Computed values

Task: estimate the r2SCAN result for α-gallium(III) oxide (+2% strain along [0001], no Poisson relaxation).
Answer: hole mass (harmonic mean over directions) 1.320 m_e, energy relative to the unstrained cell 4.294 meV/atom and uniaxial stress, positive in tension 7.233 GPa

Task: estimate the r2SCAN result for B2 cobalt aluminide (space group Pm-3m).
Answer: density of states within about 0.2 eV of the Fermi level 0.346 states/eV per atom

Q: What does PET-OMat-S (machine-learned potential) give for AlRuLa2O6 (space group P4/mmm)?
A: The lowest optical phonon at the zone centre (negative if imaginary) is -177.7 cm⁻¹.

Task: estimate the PBEsol result for CaMnAsBi (space group I4/mmm) (+1.5% (001) biaxial strain).
Answer: net magnetic moment 0.00 μB per atom

Q: What does PBE give for MoTi6Sc (space group P-6m2)?
A: The volume is 17.7 Å³ per atom.

Task: estimate the optB88-vdW result for indium bismuthide (InBi) (space group P4/nmm).
Answer: mean Fermi velocity 6.210 10⁵ m/s

Q: What does r2SCAN give for Al2Ga4N3As3 (space group P3m1)?
A: The density of states within about 0.4 eV of the Fermi level is 0.059 states/eV per atom.

Q: What does SevenNet-l3i5 (machine-learned potential) give for TiW4CN4 (space group P3m1)?
A: The volume is 10.3 Å³ per atom.